Simulation summary

Formula	Symmetry	System	Functional	Result
monoclinic MoNb$_{11}$	C2/m, monoclinic	-	DFT-PBEsol	density of states within about 0.4 eV of the Fermi level 1.306 states/eV per atom
tetragonal CrPt$_{6}$Sb	P4/mmm, tetragonal	neutral $\mathrm{V_{Sb}}$, 32-atom cell	DFT-HSE06	density of states within about 0.4 eV of the Fermi level 0.634 states/eV per atom; spin polarisation near the Fermi level 25.94 %; largest spin moment on one atom 3.223 μB
tetragonal AgSc$_{2}$Zr$_{2}$	I4/mmm, tetragonal	neutral $\mathrm{V_{Ag}}$, 25-atom cell	DFT-HSE06	density of states within about 0.4 eV of the Fermi level 1.071 states/eV per atom
tetragonal P$_{2}$Rh$_{5}$SnY	P4/mmm, tetragonal	neutral $\mathrm{N_{i}}$, 36-atom cell	rMS-RPBEl	density of states within about 0.4 eV of the Fermi level 0.379 states/eV per atom